Calculated properties

Crystal	Space group	Theory	Result
BaSrCuGe3	Fmmm	r²SCAN	states at the Fermi level per eV per atom of its element (Ba 5d) 0.30; states at the Fermi level per eV per atom of its element (Sr 4d) 0.14; states at the Fermi level per eV per atom of its element (Cu 3d) 0.028; states at the Fermi level per eV per atom of its element (Ge 4s) 0.005; states at the Fermi level per eV per atom of its element (Ge 4p) 0.16
cubic La12Ni6Al	Im-3, no. 204	r²SCAN	states at the Fermi level per eV per atom of its element (La 5d) 0.99; states at the Fermi level per eV per atom of its element (La 4f) 0.10; states at the Fermi level per eV per atom of its element (Ni 3d) 0.25; states at the Fermi level per eV per atom of its element (Al 3p) 0.38
orthorhombic Ti5Ga2As2	Cmce, no. 64	r²SCAN	states at the Fermi level per eV per atom of its element (Ti 3d) 0.97; states at the Fermi level per eV per atom of its element (Ga 4s) 0.008; states at the Fermi level per eV per atom of its element (Ga 4p) 0.10; states at the Fermi level per eV per atom of its element (As 4s) 0.006; states at the Fermi level per eV per atom of its element (As 4p) 0.074
Fr3Mn2O8	R-3m	r2SCAN+U	states at the Fermi level per eV per atom of its element (Mn 3d) 1.34; states at the Fermi level per eV per atom of its element (O 2p) 0.49
monoclinic Mg8Pd2Pt	C2/m, no. 12	r²SCAN	states at the Fermi level per eV per atom of its element (Pd 4d) 0.090; states at the Fermi level per eV per atom of its element (Pt 5d) 0.14
tetragonal ScMg2Au	P4mm, no. 99	r²SCAN	states at the Fermi level per eV per atom of its element (Sc 3d) 0.85; states at the Fermi level per eV per atom of its element (Au 5d) 0.045
tetragonal Sr2Zn4AlGe3	P-4m2, no. 115	r²SCAN	states at the Fermi level per eV per atom of its element (Sr 4d) 0.21; states at the Fermi level per eV per atom of its element (Zn 3d) 0.012; states at the Fermi level per eV per atom of its element (Al 3p) 0.34; states at the Fermi level per eV per atom of its element (Ge 4s) 0.032; states at the Fermi level per eV per atom of its element (Ge 4p) 0.30
cubic MgAuZn4	F-43m, no. 216	r²SCAN	states at the Fermi level per eV per atom of its element (Au 5d) 0.14; states at the Fermi level per eV per atom of its element (Zn 3d) 0.010
orthorhombic Co3Ni	Cmmm, no. 65	r²SCAN	states at the Fermi level per eV per atom of its element (Co 3d) 0.78; states at the Fermi level per eV per atom of its element (Ni 3d) 0.63
orthorhombic Sr2Pt5Ag5	Pmmm, no. 47	r²SCAN	states at the Fermi level per eV per atom of its element (Sr 4d) 0.12; states at the Fermi level per eV per atom of its element (Pt 5d) 0.41; states at the Fermi level per eV per atom of its element (Ag 4d) 0.042
orthorhombic V13Ga3	Amm2, no. 38	r²SCAN	states at the Fermi level per eV per atom of its element (V 3d) 0.85; states at the Fermi level per eV per atom of its element (Ga 4s) 0.014; states at the Fermi level per eV per atom of its element (Ga 4p) 0.13
cubic CaPt3O4	Pm-3n, no. 223	r²SCAN	states at the Fermi level per eV per atom of its element (Ca 3d) 0.006; states at the Fermi level per eV per atom of its element (Pt 5d) 0.26; states at the Fermi level per eV per atom of its element (O 2p) 0.032
hexagonal SmMn6Ge6	P6/mmm, no. 191	r²SCAN	states at the Fermi level per eV per atom of its element (Sm 5d) 0.28; states at the Fermi level per eV per atom of its element (Mn 3d) 0.44; states at the Fermi level per eV per atom of its element (Ge 4s) 0.010; states at the Fermi level per eV per atom of its element (Ge 4p) 0.11
orthorhombic Hf2Co2Ga	Immm, no. 71	r²SCAN	states at the Fermi level per eV per atom of its element (Hf 5d) 0.73; states at the Fermi level per eV per atom of its element (Co 3d) 0.44; states at the Fermi level per eV per atom of its element (Ga 4s) 0.013; states at the Fermi level per eV per atom of its element (Ga 4p) 0.28
rhombohedral Ti2AsSe2	R-3m, no. 166	r2SCAN+rVV10	states at the Fermi level per eV per atom of its element (Ti 3d) 0.97; states at the Fermi level per eV per atom of its element (As 4s) 0.014; states at the Fermi level per eV per atom of its element (As 4p) 0.084; states at the Fermi level per eV per atom of its element (Se 4p) 0.18
tetragonal Y2MgAg5	I4/mmm, no. 139	r²SCAN	states at the Fermi level per eV per atom of its element (Y 4d) 0.92; states at the Fermi level per eV per atom of its element (Ag 4d) 0.042